crystal; space group; case; theory; remark; result; experiment
Be2 Pb1 Sb4 Sn1; I-4, No. 82; -; DFT (PBEsol); -; heat of formation 0.09 eV/atom; -
Cs4AuHCl2; P2/m; -; HSE06 hybrid DFT; -; "shortest Au–X distance (X in the first shell) 3.581 Å; distance from gold to the furthest atom in its first coordination sphere 3.590 Å"; -
hexagonal Sb2Te; P-3m1, No. 164; -0.8% uniaxial strain along [1-100]; HSE06+D3(BJ); -; atomic volume 29.5 Å3/atom; -
K2Mg3SnP4; C222; -; TASK; -; computed E_gap 2.03 eV; -
ordered Hf0.5Zr0.5SeTe; P-3m1, No. 164; -; rVV10; -; incompressibility 31 GPa; -
HgZn3SSe3; Cm; -; PET-OMat-S (machine-learned potential); -; atomic volume 24.3 Å3/atom; -
HfFeNiSi2; I-4m2; -1.6% uniaxial strain along [001]; PET-OMat-S (machine-learned potential); -; lowest Γ-point phonon frequency excluding acoustic modes (imaginary reported as negative) 131.2 1/cm; -
Ag1 P1 S3; Immm, No. 71; -; r2SCAN+SOC; doubtful; hole eff. mass (directional harmonic avg.) 1.196 m0; -
ordered Mg0.5Cd0.5Se; I4_1/amd, No. 141; -; PET-OMAD-S (machine-learned potential); -; heat of formation -0.85 eV/atom; -
Ti2TaVC2; Cm; -; DFT (PBEsol); -; "DOS near EF (about ±0.2 eV) 0.738 states/eV per atom; G_Hill 46.10 GPa; VRH Young's modulus 127.8 GPa; orientationally averaged unscreened plasma frequency 3.477 eV; ρ0λ averaged over transport directions 13.00 10⁻¹⁶ Ω m²; ν_VRH 0.386"; -
wurtzite ZnSe; P6_3mc, No. 186; -; evGW0@r2SCAN; -; computed E_gap 2.83 eV; band gap 2.83 eV (wurtzite, 300 K, direct)
Cu4 O3; I4_1/amd, No. 141; -; WC; doubtful: it includes the strain energy of another functional's geometry; heat of formation -0.55 eV/atom; -